[AM05] Na2LiCe3S6 in C2/m: largest local magnetic moment (spin contribution) = 0.911 Bohr magnetons
[r2SCAN+D3(BJ)-ATM] CuAlF6 in R-3: largest local magnetic moment (spin contribution) = 1.276 Bohr magnetons
[r2SCAN meta-GGA] CdCo3O4 in R3m (remark: not the ground state): largest local magnetic moment (spin contribution) = 2.526 Bohr magnetons
[PBEsol+SOC] Hf2VS3Se3 in P3m1: largest local magnetic moment (spin contribution) = 1.279 Bohr magnetons, max. abs. orbital moment on a single atom = 0.023 Bohr magnetons
[HSE06 hybrid DFT] Sr3V2O6 in I4/mmm: largest local magnetic moment (spin contribution) = 1.587 Bohr magnetons
[mBEEF] LiPr2O3H in Immm: largest local magnetic moment (spin contribution) = 1.903 Bohr magnetons
[HSE06 hybrid DFT] TiNbMo2O6 in R3: largest local magnetic moment (spin contribution) = 2.000 Bohr magnetons
[BLYP] LiLu2RuO6 in P2_1/c: largest local magnetic moment (spin contribution) = 1.806 Bohr magnetons
[SCAN+rVV10] Na2MnSnS4 in I-4, +1% (001) biaxial strain: largest local magnetic moment (spin contribution) = 4.373 Bohr magnetons
[PBEsol0] RbNiAsF6 in P3, constrained to the RbNiSbF6 lattice: largest local magnetic moment (spin contribution) = 1.759 Bohr magnetons
[HSE12s] Y2TiInN in P4/mmm: largest local magnetic moment (spin contribution) = 1.020 Bohr magnetons
[DFT-LDA] NaFeI4 in I-4: largest local magnetic moment (spin contribution) = 3.395 Bohr magnetons
[PBEsol+D3(BJ)] orthorhombic CuGeO3 in Pmma, -0.5% uniaxial strain along [010] (remark: not the ground state): largest local magnetic moment (spin contribution) = 0.579 Bohr magnetons
[r2SCAN+SOC] ilmenite-type MnNiO3 in R-3: largest local magnetic moment (spin contribution) = 2.743 Bohr magnetons, max. abs. orbital moment on a single atom = 0.077 Bohr magnetons; vs expt.: ordered moment 2.2 μB (for Mn, neutron diffraction)
[HSE06 hybrid DFT] MgMn3SeSTe2 in Pm, constrained to the MgCd3SeSTe2 lattice: largest local magnetic moment (spin contribution) = 4.567 Bohr magnetons
[r2SCAN+rVV10] AgMnInTe3 in P1, +3% (100) biaxial strain: largest local magnetic moment (spin contribution) = 4.493 Bohr magnetons